{"compound": "Zr3AlC2 MAX phase", "space_group": "P63/mmc", "system": "Cr substituting for Al, 1 in 6", "method": "r2SCAN", "density of electronic states g(E) within roughly 0.4 eV on either side of the Fermi level [states/eV per atom]": 0.326, "spin polarization ratio near the Fermi energy [%]": -6.95, "net spin magnetisation per cell [μ_B]": 4.746, "maximum spin magnetic moment on a single atom [μ_B]": 4.231}
{"compound": "tetragonal Al7CaSr2", "space_group": "No. 115", "method": "vdW-DF", "density of electronic states g(E) within roughly 0.4 eV on either side of the Fermi level [states/eV per atom]": 0.420}
{"compound": "antiperovskite SnCo3C", "system": "As-for-Sn substitution, 1/7 substitution", "method": "PBEsol", "remark": "doubtful: the average over energy may be far from the value at the Fermi level itself, and can even change the other way", "density of electronic states g(E) within roughly 0.4 eV on either side of the Fermi level [states/eV per atom]": 0.861}
{"compound": "cubic SnAgPd2", "space_group": "No. 225", "system": "Ni-for-Pd substitution, doped with 6.25% nickel", "method": "MS-PBEl", "density of electronic states g(E) within roughly 0.4 eV on either side of the Fermi level [states/eV per atom]": 0.378}
{"compound": "Fe6CoNi5Pt2", "space_group": "Amm2", "method": "PBEsol", "density of electronic states g(E) within roughly 0.4 eV on either side of the Fermi level [states/eV per atom]": 1.088, "spin polarization ratio near the Fermi energy [%]": -50.94, "maximum spin magnetic moment on a single atom [μ_B]": 2.798}
{"compound": "rhombohedral SnCr4Se8", "space_group": "No. 166", "system": "neutral Se monovacancy (site 2 of 2), periodic cell with 26 atoms", "method": "PBEsol", "remark": "doubtful: the cells may differ in a second way, such as a distortion that only some of them made, so their differences needn't come from the stated change", "density of electronic states g(E) within roughly 0.4 eV on either side of the Fermi level [states/eV per atom]": 0.413, "spin polarization ratio near the Fermi energy [%]": 64.17}
{"compound": "cubic GaNiPdSc", "space_group": "No. 216", "method": "M06-SX", "density of electronic states g(E) within roughly 0.4 eV on either side of the Fermi level [states/eV per atom]": 0.337}
{"compound": "rhombohedral CuPd3Se6", "space_group": "No. 146", "system": "S-for-Se substitution (site 1 of 2), 1/24 substitution", "method": "HSE06", "density of electronic states g(E) within roughly 0.4 eV on either side of the Fermi level [states/eV per atom]": 0.309}
{"compound": "tetragonal PdMo2V3", "space_group": "No. 123", "system": "neutral Pd monovacancy, periodic cell with 24 atoms", "method": "r2SCAN+SOC", "density of electronic states g(E) within roughly 0.4 eV on either side of the Fermi level [states/eV per atom]": 0.903}
{"compound": "orthorhombic Al4RuTaTi2", "space_group": "No. 25", "system": "neutral Al monovacancy (site 2 of 4), periodic cell with 32 atoms", "method": "HSE03", "density of electronic states g(E) within roughly 0.4 eV on either side of the Fermi level [states/eV per atom]": 0.608}
{"compound": "tetragonal Co2HfB2", "space_group": "No. 139", "method": "LDA", "density of electronic states g(E) within roughly 0.4 eV on either side of the Fermi level [states/eV per atom]": 0.465}
{"compound": "beta1-trinickel silicide", "method": "TM", "density of electronic states g(E) within roughly 0.4 eV on either side of the Fermi level [states/eV per atom]": 0.618}